Computed values

[r2SCAN+rVV10] bare α-quartz SiO2(0001), closed by siloxane bridges, gain peak (mostly the N-C stretch of CH3 bonded to N) in the infrared difference spectrum (after less before, reacting groups only, field normal to the surface, 20 cm-1 line width) of the step Hf(NEtMe)4 → Hf(NEtMe)3* + NEtMe*, cell area 1.4 nm² (remark: such values missed their lab check in r2SCAN+rVV10; the product may have lower forms): harmonic vibrational frequency = 993 cm-1
[PBEsol at r2SCAN's lattice] c-Si, (Al_Si–C_i) defect complex, charge -1, Cs symmetry, local vibrational mode: the highest of 3: harmonic wavenumber for a supercell of 64 lattice sites with single-k-point sampling = 1076 cm-1
[DFT-PBEsol] hydroxylated alpha-Al2O3 (0001) carrying 15.3 × 10¹⁴ bridging OH/cm², band of the bend of OH bonded to two Al and Hf (the lower in wavenumber of 2 such; 2 modes per cell) at the reacting site after the step O-H* + HfCl4 → O-HfCl3* + HCl, cell area 1.4 nm² (remark: such values missed their lab check in r2SCAN+rVV10; the product may have lower forms): intensity-weighted mean harmonic frequency = 827 cm-1
[PBEsol at r2SCAN's lattice] monoclinic HfO2, (N_i–N_i) defect complex, charge +4, Ci symmetry, local vibrational mode: the 3rd highest of 5, shared by the defect's N and N (remark: its lab check passed, but had no case like this): harmonic frequency = 869 cm-1
[DFT-PBEsol] NH2/NH-terminated β-Si3N4(0001) (6.0 NH2 nm⁻², 6.0 NH nm⁻²), band of the symmetric N-H stretch of hydrogen-bonded NH2 bonded to Si (one mode per cell) at the reacting site after the step N-H* + HfCp(NMe2)3 → N-Hf(C5H5)(NMe2)2* + HNMe2, cell area 1.5 nm² (remark: such values missed their lab check in r2SCAN+rVV10; the product may have lower forms): harmonic vibrational frequency = 3310 cm-1
[PBEsol at r2SCAN's lattice] 4H-SiC in P63mc, Ga on Si's site next to interstitial C, 4H polytype, charge -1, Cs symmetry, local vibrational mode: the highest of 2, mainly a stretch of C-C: harmonic frequency = 1539 cm-1